DFT results

Compound & Symmetry & System & Method & Remark & Result \\
\hline
amorphous InGaZnO4 (cooled at 270 K/ps) & - & O atom (of a hydroxyl; neighbours In at 2.31 Å (which has 4 O), In at 2.40 Å (6 O), In at 2.46 Å (7 O), In at 2.57 Å (6 O); H at 0.976 Å; 0.98 Å from the defect) at interstitial H (charge -1; as a hydroxyl; nearest metals Zn at 2.3 Å, In at 2.5 Å, In at 2.6 Å, In at 2.7 Å and In at 2.9 Å) & LAK ΔSCF on r2SCAN geometries & a learned potential made the glass; metals trap two of the electrons, and in HSE06 such forms are almost never as stable as charge +1; without the cell's charged background, about 0.2 eV higher per unit of positive charge & ΔBE(O 1s) relative to the O mean in the defect-free film 1.12 eV \\
Ir & Fm-3m & suspended (110)-oriented film, 1.09 nm in thickness,, thickness: 8 atomic layers, top-side adsorbate: ordered F at 9.5 atoms/nm², temperature: 300 K, transport direction: [001] & r2SCAN & not checked against measurements; magnetic here, unlike the bulk, perhaps spuriously; functionals differ widely on its moments & ballistic-limit G/W (chemical potential shift Δμ = -0.2 eV) 11.5 G₀/nm; ballistic-limit G/W (chemical potential shift Δμ = -0.1 eV) 11.2 G₀/nm; ballistic-limit G/W (chemical potential shift Δμ = +0.1 eV) 11.9 G₀/nm; ballistic-limit G/W (chemical potential shift Δμ = +0.2 eV) 12.0 G₀/nm \\
bare ruthenium(0001) & - & reaction MoO2Cl2 → MoOCl2* + O* at a full inhibitor layer of pyridine (bound by pyridine → pyridine*; 2.5 per nm²), lateral cell area 1.57 nm², under 10 Pa of gas & transition-state theory on r2SCAN+rVV10 & not checked against measurements; the product can fall back, so it assumes a further step that takes 1 s; with estimated vibrations & log10 of the net turnover frequency in s⁻¹ at 250 °C, neglecting competing reactions -9.7; log10 of the net turnover frequency in s⁻¹ at 400 °C, neglecting competing reactions -7.6; log10 of the net turnover frequency in s⁻¹ at 550 °C, neglecting competing reactions -6.2 \\
gas-phase dissociation ScEtCl2 → ScEtCl + Cl & - & - & B2GP-PLYP-D3(BJ)//ωB97X-D3(BJ) & not checked against measurements & bond dissociation energy (BDE) at 0 K 5.46 eV \\
gaseous Ga(hfac) & - & name: (hexafluoroacetylacetonato)gallium & ωB97M-V//ωB97X-D3(BJ) & - & weight of C-centered 2p orbitals in the relaxed anion's excess-electron orbital 62 %; weight of O-centered 2p orbitals in the relaxed anion's excess-electron orbital 28 %; weight of F-centered 2p orbitals in the relaxed anion's excess-electron orbital 5 %; excess-electron orbital weight outside the occupied free-atom shells (relaxed anion) 4 %; r_rms of the extra electron's orbital in the relaxed anion 2.0 angstrom \\
thermal atomic layer deposition of Mo on Mo(110) from MoOF4 and HCOOH, with MoOF4 dosed first & - & doses: 10 Pa for 2 s then 100 Pa for 10 s, with 5 s purges & a mean-field microkinetic model on r2SCAN+rVV10//rev-vdW-DF2 (worse than guessing on published processes) & this model missed its lab check; saturation is unsure, as dense layers rebuild the surface; self-limited growth, with solid C favoured; not yet steady; may be a numerical spike & net per-cycle Mo growth at 100 °C 0.39 atoms/nm² \\
gas-phase ion-pair formation e⁻ + SnH3(NEt2) → SnH2(NEt2)⁺ + H⁻ + e⁻ & - & - & B2GP-PLYP-D3(BJ)//ωB97X-D3(BJ) & not checked against measurements & thermochemical threshold Eth(0 K) 8.82 eV \\
aqueous HF + H3O⁺ etch step on SiN_x (cage cluster Si4(NH)6, Si-N bond broken at corner SiF-NH, other corners H-passivated) & - & reactants plus 3 explicit H2O, preformed etchant complex conc. 1 M, associative mechanism, alt. to lowest path found & ωB97M-V/SMD//B3LYP-D4 & this method missed its lab check; ωB97M-V's Si-N barriers are far below those from measured etch rates & Gibbs free energy of activation ΔG‡ at 25 °C for the greatest climb from the reactants or any previously reached minimum 19.8 kJ mol⁻¹ \\
wz-Zn0.67Mg0.33O with Y and compensating vacancies on 12.5% and 6.25% of the cation lattice sites, respectively & - & zero external stress, random alloy modelled by one Zn23Mg16Y6O48 SQS & HSE06 & not checked against measurements & kt^2 16.3 % \\
GaMe3 adsorbed on bare Pt(111) & - & coverage 0.94 per nm², reacted: split into GaCH3 (on Pt) and 2 × CH3 (on Pt), 2 Ga-C bonds opened & rev-vdW-DF2 & - & shortest adsorbate–surface Ga–Pt distance 2.47 angstrom \\
polar Pca2₁ phase of ZrO2 with 9.38 cat.% Zn and compensating vacancies on 4.69% of O sites & - & zero external stress, random alloy modelled by one Zr29Zn3O61 SQS & PBEsol & not checked against measurements & K_VRH 192 GPa; VRH shear modulus 80 GPa \\
Cu(H2O)4+ + C2H3N4- = Cu(C2H4N4)(OH) + 3 H2O (in aqueous solution) & - & ligand, in any protonation state: 3-amino-1,2,4-triazole & PBE0-D3(BJ)/SMD//B3LYP-D4 with 12 explicit outer waters & the same calculation in ωB97M-V/SMD missed its lab check; the method's mean absolute error on like measurements is 2.2 log units & common logarithm of the equilibrium binding constant at 25 °C 10.9 \\
aqueous cleavage of the Si-O bond of SiH(OH)2-OSiH3 (a cluster model of hydrogen silsesquioxane) by acid hydrolysis with H3O⁺ & - & associative attack at 1 molar etchant, with 3 more water molecules included explicitly & LC-ωPBE-D3(BJ)/SMD//B3LYP-D4 & this method missed its lab check; probably too high, as the hydronium must stay beside the bond & Gibbs free energy of activation ΔG‡ at 25 °C for the greatest climb from the reactants or any previously reached minimum 85.0 kJ mol⁻¹; lg(k/s⁻¹) per bond from Eyring theory at 25 °C and c(etchant) = 1 mol/L -2.1 \\
gas-phase negative ion formation via e⁻ + MoH2Cl3 → MoH2Cl2 + Cl⁻ & - & - & ωB97M-V//ωB97X-D3(BJ) & not checked against measurements & thermochemical threshold Eth(0 K) -0.37 eV \\
breaking of the Si-N bond of the SiN_x model cluster Si(NH2)2F-NHSiH3 by the H3PO4/H3O⁺ pair in water & - & extra explicit H2O: 3, etchant: 1 mol/L, preassociated, mechanism: associative & ωB97M-V/C-PCM//B3LYP-D4 & this method missed its lab check & free energy of the H-transfer transition state TS4 relative to the isolated reactants at 25 °C -85.5 kJ mol⁻¹; ΔG of adduct intermediate IM4 with respect to the separate reactants at 25 °C -112.6 kJ mol⁻¹; Gibbs free energy of the fifth intermediate (adduct) relative to the separated reactants at 25 °C -141.3 kJ mol⁻¹; ΔG(isolated reactants → TS6) at 25 °C with the Si-N bond breaking in TS6 -92.8 kJ mol⁻¹; free energy of the product complex with respect to the isolated reactants at 25 °C -124.0 kJ mol⁻¹ \\
wz-GaN:Ca,Nb with 33.3% Ca and 16.7% Nb as percentages of all cation sites & - & zero external stress, random alloy modelled by one Ga24Ca16Nb8N48 SQS & LDA & not checked against measurements & low-frequency dielectric constant for E ⊥ c, clamped cell 14.59; static dielectric constant along c at fixed strain 15.97 \\
a-SiO2 (4.1 OH/nm²) & - & Si atom (in ClSi; bonded to Cl, and to 3 O of the surface) of the adsorbed product of the step O-H* + (O)2SiCl2* → (O)3SiCl* + HCl (earlier: SiCl4 binds at O-H and loses Cl as HCl, then the grafted group loses Cl as HCl to another O-H), adsorbed at an areal density of 0.69/nm² & r2SCAN+rVV10 & one small patch, and a learned potential made the glass; the surface is metastable, as it has a lower form; the product may have lower forms & bond distance R(Si–Cl) 2.03 angstrom; minimum Si–O bond distance to the substrate 1.64 angstrom; max. Si-O bond length (adsorbate-substrate) 1.65 angstrom; z − z(top heavy atom of the adsorbate-free surface) -0.3 angstrom \\
a-Al2O3 (7.2 OH/nm²) & - & C atom (in a molecule with no bond to the surface; bonded to H and 2 C; one of 2 alike) of intact adsorbed pyrrole, adsorbed at an areal density of 0.90/nm² & PBEsol ΔSCF on r2SCAN+rVV10 geometries & not checked against measurements; one small patch, and a learned potential made the glass; the surface is metastable, as it has a lower form; a bond of the surface opens & core-level C 1s binding-energy shift (relative to C bonded to H and 2 C in gaseous pyrrole) -0.82 eV \\
amorphous In-Ga-Zn oxide (In:Ga:Zn = 2:1:2) & - & Zn atom (bonded to 4 O at 1.85 to 2.05 Å), defect-free, quenched sample 2 & r2SCAN with semicore states & such values missed their lab check; a learned potential made the glass & C_Q (e²qQ/h) of ⁶⁷Zn -24.9 MHz \\
amorphous In-Ga-Zn-O (In:Ga:Zn = 3:1:2) & - & O atom (neighbours Ga at 1.82 Å (which has 4 O), Zn at 2.02 Å (4 O), In at 2.12 Å (5 O); 2.85 Å from the defect) at an O vacancy (charge +1; the missing O was bonded to 1 In, 1 Ga and 2 Zn; nearest metals Zn at 2.1 Å, Zn at 2.1 Å, In at 2.5 Å, Ga at 2.9 Å and Ga at 3.2 Å) & LAK on r2SCAN geometries & not checked against measurements; a learned potential made the glass; it may ionize in a larger cell; this form is never the stable one in HSE06 & A_iso(¹⁷O) -40.7 MHz; ¹⁷O hyperfine principal value (smallest in magnitude) -36.0 MHz; intermediate-magnitude principal component of the oxygen-17 hyperfine interaction -36.1 MHz; oxygen-17 principal hyperfine parameter A of largest magnitude -50.1 MHz \\
bare W(110) & - & triethylaluminium adsorbed on a full inhibitor layer of aniline (bound by aniline → C6H6N* + ½ H2; 2.0 per nm²), 1.48 nm² cell & r2SCAN+rVV10 & the inhibitors move aside, over an unknown barrier & d_min(Al_molecule–N_inhibitor) 2.00 angstrom; height of the precursor Al atom above the topmost heavy atom of the undisturbed layer 1.3 angstrom; net Bader charge on the adsorbed molecule -0.01 e \\
SiCl2N(CH3)2 adsorbed on Si-terminated NbSi2(10-12) & - & - & r2SCAN+rVV10//rev-vdW-DF2 & the same calculation in rev-vdW-DF2 missed its lab check & ΔE_form against gas-phase CH4, NH3, SiH4, HCl and H2 -1.78 eV \\
amorphous ternary oxide containing indium and gallium in a mole ratio of 3 to 1 & - & O atom (bonded to 1 In and 2 Ga; 3.45 Å from the defect) at interstitial H (charge -1; as H on metal; nearest metals In at 1.8 Å, In at 2.0 Å, Ga at 2.8 Å, In at 3.0 Å and Ga at 3.7 Å) & r2SCAN & such values missed their lab check; a learned potential made the glass; usually not the lowest form at this charge & C_Q(¹⁷O) 4.91 MHz; ηQ 0.20 \\
single Ru adatom on Co(0001) with Ta in a quarter of its top layer & - & - & RPBE & the added element's arrangement is assumed & nearest-neighbor Co distance at the saddle point of the minimum-barrier hop 2.27 angstrom; transition-state height above the clean surface's topmost atom, for the lowest-barrier hop 1.71 angstrom; net Bader charge at the saddle point of the lowest-energy hopping path -0.33 e; magnitude of the Hirshfeld atomic spin population N↑ − N↓ of the adatom at the easiest hop's saddle point 1.11 Bohr magnetons \\